Calculated properties

formula & symmetry & case & theory & remark & magnetic moment per atom [μB/atom] & observed \\
\hline
TaCrSr2O6 & No. 127 & spins alternating (100) planes & HSE06 & - & 0.00 & - \\
Co2Rh3 & No. 166 & - & r2SCAN & - & 0.98 & - \\
Hf6MnAsP & P-6 & spins alternating (0001) planes & r2SCAN & doubtful & 0.00 & - \\
In5FeY3 & No. 189 & - & r2SCAN & not the ground state; doubtful: the run may have ended in a false, metastable or unconverged electronic or spin state & 0.23 & - \\
SnNiMn & No. 216 & - & MS-PBEl & - & 1.25 & - \\
Pb3MnS2Te2 & No. 166 & - & PBEsol & - & 0.62 & - \\
BiCrBr6 & C2 & - & LDA (VWN) & - & 0.38 & - \\
C10H2CuF12O4 & P-1 & at 2 GPa & r2SCAN+D3(BJ)-ATM & - & 0.03 & - \\
Ni7Re & No. 225 & - & TM & - & 0.34 & - \\
MnFeCo2Ni & Fmm2 & - & r2SCAN & - & 1.95 & - \\
VAu4 & I4/m & spins parallel & LDA & - & 0.31 & VAu4 (Ni4Mo type, I4/m): saturation moment per atom 0.184 μB \\
GaIr2Fe & No. 225 & at 6 GPa & PBEsol & - & 1.05 & - \\
GaIrCaSrO6 & No. 8 & +1% uniaxial strain along [001] & HSE06 & - & 0.20 & - \\
AlCoRuTa & No. 47 & on the lattice of TaRuCoCu & PBEsol & - & 0.00 & - \\
Pd5Pt2Cr3 & No. 123 & - & optPBE-vdW & - & 0.21 & - \\
GaCo2Zr Heusler alloy & - & -2% biaxial strain in the (001) plane & PBEsol & - & 0.23 & - \\
Pt2VSnSe8 & No. 10 & - & PBEsol+SOC & - & 0.10 & - \\
Cu3Ti2 & No. 139 & - & PBEsol & - & 0.15 & - \\
H4CuO2Cl2 & No. 53 & - & r2SCAN+SOC & - & 0.11 & - \\
SnMnNa2S4 & No. 82 & on the lattice of Na2MnSnSe4 & DD-PBE0 & - & 0.00 & - \\
Cr2OTeBr2 & No. 59 & at 1 GPa & mBEEF & - & 1.06 & - \\
TaRuPb2O6 & No. 123 & +2% biaxial strain in the (110) plane, other dimensions held & AM05 & - & 0.09 & - \\
FeIrPtGa & F-43m & - & PBEsol & - & 0.87 & - \\
Sn3AgCo3 & No. 8 & - & BEEF-vdW & - & 0.28 & - \\
Sn3Gd & No. 123 & -0.5% uniaxial strain along [110] & r2SCAN & - & 0.00 & - \\
MoNiO4 & No. 63 & spins up-down-up-down & r2SCAN & - & 0.00 & - \\
awaruite (FeNi3) & - & +4.5% biaxial strain in the (111) plane & HSE06 & - & 1.53 & unstrained FeNi3 (Cu3Au type, Pm-3m): saturation moment per atom 1.2 μB (ordered, approximate) \\
UNaO3 & No. 221 & - & HISS & - & 0.20 & - \\
Mo4Rh8Co3Ir & Cm & - & BEEF-vdW & - & 0.19 & - \\
Hf2VS2Se4 & Cm & - & vdW-DF2 & - & 0.12 & - \\
NpCl3 & No. 176 & - & HISS & - & 1.00 & - \\
Co3Ni2 & P4/mmm & +2.25% biaxial strain in the (110) plane & PBEsol & - & 1.26 & unstrained Co0.6Ni0.4 (alloy, Fm-3m): saturation moment per atom 1.33 μB \\